crystal  symmetry  system  method  net μ$_{spin}$ per cell [μ_B]  maximum atom-resolved spin moment [μ_B]
B5N3P2  Imm2  neutral B vacancy (next to 3 N), 70-atom cell  DFT (r2SCAN)  1  0.234